Calculations on As1 Cu2 Fe1 O6 in P1 with r²SCAN+U yield a bulk modulus of 181 GPa.

With r²SCAN, we obtain for Ag6 Cl1 F5 in C2/m (remark: elastically unstable) an elastic constant (C11) of 61.0 GPa, an elastic constant (C12) of 57.0 GPa, an elastic constant (C13) of 57.8 GPa, an elastic constant (C22) of 88.6 GPa, an elastic constant (C23) of 73.4 GPa and an elastic constant (C33) of 78.1 GPa.

With r²SCAN, we obtain for La4 Ni2 Ru1 in I-42d a quadrupole coupling size (Ni) of 28.2 MHz, a highest NQR line (Ni) of 14.2 MHz, a field gradient Vzz (Ru) of -13.0 ×10²¹ V/m², a field gradient's asymmetry (Ru) of 0.00, a quadrupole coupling size (Ru) of 145 MHz and a highest NQR line (Ru) of 43.4 MHz.

With r²SCAN, we obtain for Au11 Ba1 In1 in C2/m a states at Fermi level with spin-orbit coupling of 0.29 per eV per atom.

Calculations on Br2 Cu1 Fe1 I2 in P1 with r²SCAN+U+rVV10 yield a volume of 31.6 Å³ per atom.

With r²SCAN, we obtain for K2NaH3 in P-3m1 an electron mass (in the ab plane) of 0.50 m_e and an electron mass (along c) of 0.65 m_e.

With r²SCAN, we obtain for Ca4 F10 Mg1 in I4/m an energy above hull of 55 meV/atom, a cohesive energy of 5.36 eV/atom and a density of 3.26 g/cm³.

With r²SCAN, we obtain for Sc6BiAs3P2 in C2/m a colour CIELAB (L*) of 71, a colour CIELAB (a*) of 0.00, a colour CIELAB (b*) of 0.00 and a colour CIELAB (C*) of 1.

Calculations on Ga1 Ge2 Sr5 in I4/mcm with r²SCAN yield a mean Bader basin volume (Sr) of 24.7 Å³, a mean Bader basin volume (Ga) of 65.0 Å³ and a mean Bader basin volume (Ge) of 42.0 Å³.

Calculations on Ba2 H2 O3 in C2/m with r²SCAN shifted to the HSE06 gap yield a refractive index at 589 nm (along c) of 1.79, a refractive index at 589 nm (perpendicular to the bc plane) of 1.84 and a refractive index at 589 nm (along b) of 1.84.

Calculations on Fe1 Ni1 Ta4 in P4/mcc with r²SCAN yield a states at the Fermi level per eV per atom of its element (Ta 5d) of 0.79, a states at the Fermi level per eV per atom of its element (Fe 3d) of 0.66 and a states at the Fermi level per eV per atom of its element (Ni 3d) of 0.28.

Calculations on F8 Zn2 Zr1 in C2/m with r²SCAN yield a gap slope with pressure of 22.3 meV/GPa, a calculated gap slope with log volume of -1.48 eV, a calculated least direct gap slope with log volume of -0.69 eV and a hydrostatic bulk modulus of 66.1 GPa.

Calculations on cesium chromium triiodide in Pbcn with r²SCAN+U+rVV10 shifted to the HSE06 gap yield a refractive index at 589 nm (along a) of 2.18, a refractive index at 589 nm (along b) of 2.18 and a refractive index at 589 nm (along c) of 2.06.

Calculations on Ca2 Ge1 N1 in Cmcm with r²SCAN yield a resistivity times mean free path along worst axis of 509 ×10⁻¹⁶ Ω m².

Calculations on Gd2 Mo1 O12 Se3 in P-1 with r²SCAN shifted to the HSE06 gap yield a refractive index at 589 nm (at 36° from a) of 2.02, a refractive index at 589 nm (nearly perpendicular to the ab plane) of 2.10 and a refractive index at 589 nm (at 40° from b) of 2.19.

With r²SCAN, we obtain for Sn1 Y4 Zn3 in R-3m a plasma frequency of 2.63 eV, a rms Fermi velocity of 3.14 ×10⁵ m/s, a resistivity times mean free path of 24.9 ×10⁻¹⁶ Ω m², a lowest plasma frequency of 2.27 eV, a highest plasma frequency of 2.79 eV and a resistivity times mean free path along best axis of 22.5 ×10⁻¹⁶ Ω m².